{"formula": "NaAg3TiS4", "sg": "P-43m", "xc": "TASK", "hole effective mass (harmonic mean over directions) [m0]": 0.750}
{"formula": "1T-TiS2", "sg": "P-3m1", "xc": "DFT (LDA)", "DOS near E_F (about ±0.2 eV) [states/eV per atom]": 0.232, "⟨v_F⟩ [10⁵ m/s]": 3.829}
{"formula": "MoIr2Cu", "sg": "I4/mmm", "xc": "DFT (r2SCAN)", "minimum optical phonon frequency ω_min at the Γ point (imaginary modes negative) [cm-1]": 141.5}
{"formula": "rhombohedral CdHfO3", "sg": "R-3, rhombohedral", "xc": "DFT (r2SCAN)", "average volume per atom [A^3/atom]": 13}
{"formula": "tetragonal Mg2SiGeAs4", "sg": "I-4, tetragonal", "xc": "DFT (r2SCAN)", "formation enthalpy [eV atom⁻¹]": -0.4}
{"formula": "cubic Ba2TiPbO6", "sg": "Fm-3m, cubic", "xc": "hybrid DFT (HSE06)", "theoretical VBM–CBM gap [eV]": 2.9}
{"formula": "monoclinic Ga3AlNSb3", "sg": "Pm, monoclinic", "xc": "PET-MAD-S 1.6 (machine-learned potential)", "Debye temperature derived from elastic moduli [K]": 272.3}
{"formula": "trigonal TaVCSe2", "sg": "P3m1, trigonal", "xc": "r2SCAN+D3(BJ)", "DOS near E_F (about ±0.2 eV) [states/eV per atom]": 0.222}